Calculated properties

| Formula | Case | Method | Highest vibrational wavenumber in the harmonic approximation [cm⁻¹] |
|---|---|---|---|
| Ga(C2O4)3³⁻ (aq) | octahedral, singlet, ligand bound by 6 carboxyl O; ligand, in any protonation state: oxalate | B3LYP-D4/C-PCM with no outer waters | 1716 |
| monocation [CaBr(H2O)6]⁺ in water solution | capped octahedral, singlet | B3LYP-D4/C-PCM with no outer waters | 3853 |
| aqueous [Sn(SO4)2]²⁻ | distorted pyramidal, with the ion at the apex, singlet, ligand bound by 4 sulfuryl O; ligand, in any protonation state: sulfate | B3LYP-D4/C-PCM with no outer waters | 1168 |
| aqueous [Bi(C2H5O7P2)(H2O)4] | roughly pentagonal bipyramidal, singlet, ligand bound by 1 alcohol O and 2 phosphoryl O, protonated at phosphoryl O ×2; ligand, in any protonation state: 1-hydroxyethane-1,1-diphosphonate | B3LYP-D4/C-PCM with no outer waters | 3834 |
| aqueous [PdBr(H2O)3]⁺ | square planar, singlet | B3LYP-D4/C-PCM with no outer waters | 3786 |
| aqueous [ReO3(C2H4O2)(OH)] | distorted trigonal bipyramidal, singlet, ligand bound by 1 carboxyl O, protonated at carboxyl O; ligand, in any protonation state: acetate | B3LYP-D4/C-PCM with no outer waters | 3686 |
| monocation [In(H3SiO4)2(H2O)5]⁺ in water solution | pentagonal bipyramidal, singlet, ligand bound by 2 O, protonated at O ×6; ligand, in any protonation state: silicate | B3LYP-D4/C-PCM with no outer waters | 3827 |
| [CuBr2(H2O)3](aq) | square pyramidal, doublet | B3LYP-D4/C-PCM with no outer waters | 3836 |
| [As(H2PO4)2(OH)](aq) | trigonal pyramidal, singlet, ligand bound by 2 phosphoryl O, protonated at phosphoryl O ×4; ligand, in any protonation state: phosphate | B3LYP-D4/C-PCM with no outer waters | 3725 |
| [Co(C2H7NO)2(H2O)2]³⁺ dissolved in water | octahedral, singlet, ligand bound by 2 alcohol OH and 2 amine N, protonated at coordinated alcohol O ×2; ligand, in any protonation state: ethanolamine | B3LYP-D4/C-PCM with no outer waters | 3782 |